When vacancy-mediated Ag diffusion in cubic HfC (#225) (substitutional on the C site, paired with V_C) is calculated with optB86b-vdW on r2SCAN geometries (remark: not checked against measurements), the solute–vacancy binding energy (positive = attractive) is 0.16 eV.